Simulation summary

* SiO2 on pseudomorphic Si0.5Ge0.5(001) with the in-plane lattice constant of Si, Si dangling bond (backed by two Si and one Ge, a model of the Pb1 centre) near the interface, 1.0 Å into the Si0.5Ge0.5 from interface 1, total charge 0, reaction: Si• + HCl → Si-Cl + H: RPBE (remark: one path at one site in one model; not checked against measurements) IS energy referenced to the separated reactants, neutral dangling bond and gas-phase HCl 0.65 eV, E_FS relative to neutral DB + HCl(g) 2.12 eV, E(separated products) − E(separated reactants) 2.02 eV
* near-interface Ge DB (three O back bonds) in nitrided GeO2 on Ge(001), 5.1 Å into the amorphous GeO2 from interface 1, total charge 0, reaction: Ge• + HCl → Ge-Cl + H: r2SCAN (remark: one path at one site in one model; the released atom ends up bonded, not free; not checked against measurements) IS energy referenced to the separated reactants, neutral dangling bond and gas-phase HCl 0.24 eV, TS energy referenced to the separated reactants, neutral dangling bond and gas-phase HCl 1.10 eV, E_FS relative to neutral DB + HCl(g) 0.00 eV
* near-interface Si dangling bond with three C back-bonds at nitrided SiO2 on polar-face 4H-SiC, 0.7 Å into the 4H-SiC from interface 1, the Si face, (0001), of 4H-SiC against nitrided SiO2, total charge 0, reaction: Si• + HCl → Si-Cl + H: HISS (remark: one path at one site in one model; not checked against measurements) IS energy referenced to the separated reactants, neutral dangling bond and gas-phase HCl 0.96 eV, TS energy referenced to the separated reactants, neutral dangling bond and gas-phase HCl 1.21 eV, E_FS relative to neutral DB + HCl(g) 0.44 eV, E(separated products) − E(separated reactants) 0.26 eV